Simulation summary

Formula & Space group & Theory & Remark & Formation energy [eV per atom] & experimental value \\
\hline
BeCl$_{2}$ & P$\bar{3}$m1, trigonal & DFT-LDA & - & -1.43 & BeCl2 (α): formation enthalpy = -490 kJ/mol (single crystal, 298 K) \\
SrMn$_{2}$Al$_{2}$O$_{7}$ & C2/c, monoclinic & PBE+U & - & -2.73 & - \\
WSbI & P$\bar{6}$m2, hexagonal & DFT-LDA & doubtful: it includes the strain energy of another functional's geometry & 0.39 & - \\
ordered PbS$_{0.2}$Te$_{0.8}$ & I4/mmm, tetragonal & DFT (PBE) & - & -0.41 & - \\
BaTiSe$_{2}$H$_{2}$ & Pmm2, orthorhombic & DFT (PBEsol) & doubtful: it includes the strain energy of another functional's geometry & -0.92 & - \\
VHfSi$_{2}$ & Pmmm, orthorhombic & DFT (PBEsol) & - & -0.38 & - \\
ordered Pb$_{2}$Si$_{0.5}$Ge$_{2.5}$ & Imm2, orthorhombic & LAK & doubtful: it includes the strain energy of another functional's geometry & 0.26 & - \\
PbMgI$_{4}$ & R$\bar{3}$m, rhombohedral & r2SCAN meta-GGA & doubtful: it includes the strain energy of another functional's geometry & -0.87 & - \\
MgZnO2 & Imma & optB88-vdW & doubtful: it includes the strain energy of another functional's geometry & -2.38 & - \\
MgZnSn2O6 & Pmc21 & r2SCAN meta-GGA & doubtful: it includes the strain energy of another functional's geometry & -2.04 & - \\
Si$_{4}$C$_{3}$Ge & R3m, rhombohedral & r2SCAN+rVV10 & doubtful: it includes the strain energy of another functional's geometry & 0.02 & - \\
CuAl$_{3}$ & Pm$\bar{3}$m, cubic & DFT-LDA & - & -0.05 & - \\